hybrid DFT (HSE06) gives a S dopant on an O site in HZO in P-1 (an ordered alloy, on the 2i site with 1 Hf + 2 Zr + 1 O neighbours at a mean 2.20 Å) (remark: this charge state isn't settled) a dNN(S–Hf) at q = 0 of 2.38 Å, a sulfur displacement from the lattice site in the 0 charge state of 0.77 Å, a dNN(S–Hf) at q = -2 of 2.38 Å and a sulfur displacement from the lattice site in the -2 charge state of 1.19 Å.